First-principles data

Pb3Ti2SnO9 (Cm), -0.75% biaxial strain in the (001) plane by GGA-PBE → calculated band gap 2.21 eV
HfZrTa2O8 (C222) by GGA-PBE → calculated band gap 0.00 eV